DFT results

orthorhombic perovskite ZrPbO3 in No. 55, interstitial sulfur atom (S_i) by r2SCAN, against HSE06's band edges → position of the defect's donor level below E_CBM 2.28 eV, acceptor level position above Ev 2.07 eV, ionization energy of the deepest defect level, measured from the nearer band edge 1.79 eV
beta-Si3N4, chromium at the silicon position (Cr_Si) by r2SCAN, against HSE06's band edges → position of the defect's donor level below E_CBM 4.72 eV, acceptor level position above Ev 2.97 eV, ionization energy of the deepest defect level, measured from the nearer band edge 2.80 eV, defect emission peak energy 2.18 eV, classical capture barrier 1.52 eV
SnPOF7 in Pbca, V on Sn's site by r2SCAN+rVV10, against HSE06's band edges → position of the defect's donor level below E_CBM 4.36 eV, acceptor level position above Ev 6.00 eV, ionization energy of the deepest defect level, measured from the nearer band edge 2.67 eV, defect emission peak energy 3.27 eV, classical capture barrier 2.45 eV
ordered Mg0.25Cd0.75S in No. 215, bismuth at the sulfur position (Bi_S) by r2SCAN+rVV10, against HSE06's band edges → position of the defect's donor level below E_CBM 1.48 eV, acceptor level position above Ev 1.80 eV, ionization energy of the deepest defect level, measured from the nearer band edge 1.21 eV, defect emission peak energy 1.42 eV, classical capture barrier 1.31 eV
Ag2GeSeS2 in No. 36, niobium at the silver position (Nb_Ag) by r2SCAN, against HSE06's band edges → position of the defect's donor level below E_CBM 0.43 eV, acceptor level position above Ev 1.45 eV, ionization energy of the deepest defect level, measured from the nearer band edge 0.57 eV
Zn2GaO2N in Cmc21, interstitial H by a hydrogen-like model (on r2SCAN's band mass) (remark: a hydrogen-like estimate) → position of the defect's donor level below E_CBM 0.03 eV, ionization energy of the deepest defect level, measured from the nearer band edge 0.03 eV
In4GeS4 in No. 205, interstitial oxygen atom (O_i) by r2SCAN, against HSE06's band edges → position of the defect's donor level below E_CBM 1.56 eV, ionization energy of the deepest defect level, measured from the nearer band edge 0.45 eV
Sr7W4O19 in C2/m, interstitial Co by r2SCAN, against HSE06's band edges → position of the defect's donor level below E_CBM 0.69 eV, ionization energy of the deepest defect level, measured from the nearer band edge 1.41 eV, acceptor level position above Ev 3.83 eV
beta-PbO in Pbcm, Na on Pb's site by r2SCAN+rVV10, against HSE06's band edges → position of the defect's donor level below E_CBM 2.52 eV, acceptor level position above Ev 0.55 eV, ionization energy of the deepest defect level, measured from the nearer band edge 0.55 eV, defect emission peak energy 1.68 eV, classical capture barrier 0.97 eV
SiO2 in No. 72, phosphorus at the silicon position (P_Si) by r2SCAN, against HSE06's band edges → position of the defect's donor level below E_CBM 1.88 eV, acceptor level position above Ev 5.74 eV, ionization energy of the deepest defect level, measured from the nearer band edge 1.88 eV
4H-SiC, ruthenium at the silicon position (Ru_Si) by r2SCAN, against HSE06's band edges → position of the defect's donor level below E_CBM 2.22 eV, acceptor level position above Ev 2.83 eV, ionization energy of the deepest defect level, measured from the nearer band edge 0.92 eV
CaBaSi in No. 62, interstitial zinc atom (Zn_i) by r2SCAN, against HSE06's band edges → position of the defect's donor level below E_CBM 0.02 eV, ionization energy of the deepest defect level, measured from the nearer band edge 0.15 eV
Ta3Bi7O18 in No. 12, iron at the bismuth position (Fe_Bi) by r2SCAN, against HSE06's band edges → position of the defect's donor level below E_CBM 3.12 eV, acceptor level position above Ev 2.12 eV, ionization energy of the deepest defect level, measured from the nearer band edge 1.42 eV
BeSiP2 in No. 122, interstitial hydrogen atom (H_i) by r2SCAN, against HSE06's band edges → position of the defect's donor level below E_CBM 0.52 eV, acceptor level position above Ev 1.35 eV, ionization energy of the deepest defect level, measured from the nearer band edge 0.52 eV, formation energy of H_i⁺ at the VBM relative to H2 gas 0.93 eV
ZrSe2 in P-3m1, interstitial Zn by a hydrogen-like model (on r2SCAN+rVV10's band mass) (remark: a hydrogen-like estimate) → position of the defect's donor level below E_CBM 0.01 eV, ionization energy of the deepest defect level, measured from the nearer band edge 0.03 eV
Bi4As2S3 in No. 164, interstitial beryllium atom (Be_i) by a hydrogen-like model (on r2SCAN+rVV10's band mass) (remark: a hydrogen-like estimate) → position of the defect's donor level below E_CBM 0.00 eV, ionization energy of the deepest defect level, measured from the nearer band edge 0.00 eV